L21 SnTiPd$_{2}$ by revPBE+D3 → magnetic moment 0.00 μB per atom
ZrSiS (space group P4/nmm) by BLYP → longitudinal speed of sound 6.58 km/s, transverse speed of sound 3.93 km/s, Debye temperature 489 K